{"compound": "subsurface interstitial O under the Si-terminated C49-TiSi2(021) surface", "system": "axes a < c < b, the most weakly bound atom of an adsorbed layer of 9.8 O atoms/nm² (8 per cell), with the others left on the surface, most stable site up to 2.37 Å deep", "method": "rev-vdW-DF2", "remark": "this method missed its lab check on pure metals; the real surface would probably be partly covered by its own adatoms; the layer reconstructs the surface, and other reconstructions may be lower; a whole plane shifted sideways, so it may depend on the slab's size; metastable, as a structure with another adatom moved lies over 1 eV lower", "E − E(O on surface) [eV]": 0.64}
{"compound": "O at a subsurface interstitial site of Si-terminated IrSi(011)", "system": "axis convention b < a < c, 10.2 O atoms per nm² (8 per cell), most weakly bound atom in the most stable site within the top 2.15 Å below the surface, other atoms of the layer left on the surface", "method": "RPBE on rescaled rev-vdW-DF2 geometries", "remark": "the same calculation in rev-vdW-DF2 missed its lab check on pure metals; the layer reconstructs the surface, and other reconstructions may be lower; a whole plane shifted sideways, so it may depend on the slab's size", "E − E(O on surface) [eV]": 1.07}
{"compound": "O occupying an interstitial site under the N-terminated (101̄1) surface of epsilon-TaN", "system": "weakest-bound of 8 O_ads per cell (9.5 nm⁻²) taken to its lowest-energy O_sub site ≤ 2.15 Å deep, the rest remaining O_ads", "method": "RPBE on rescaled rev-vdW-DF2 geometries", "remark": "the same calculation in rev-vdW-DF2 missed its lab check on pure metals; the layer reconstructs the surface, and other reconstructions may be lower; a whole plane shifted sideways, so it may depend on the slab's size; reference state: metastable, as a structure with a displaced host atom lies lower", "E − E(O on surface) [eV]": 0.54}
{"compound": "O occupying a subsurface interstitial site under ferromagnetic Co(0001)", "system": "weakest-bound of 2 O_ads per cell (4.2 nm⁻²) taken to its lowest-energy O_sub site ≤ 2.15 Å deep, the rest remaining O_ads", "method": "r2SCAN+rVV10 on rescaled rev-vdW-DF2 geometries", "remark": "the same calculation in rev-vdW-DF2 missed its lab check on pure metals", "E − E(O on surface) [eV]": 2.60}